Calculated properties

Within PBE+SOC, TaMo2N3 in No. 164 is found to have an E_f of -0.55 eV per atom.
ordered Mg0.75Zn0.25S in No. 65 was studied in r2SCAN, where its E_f equals -1.43 eV per atom.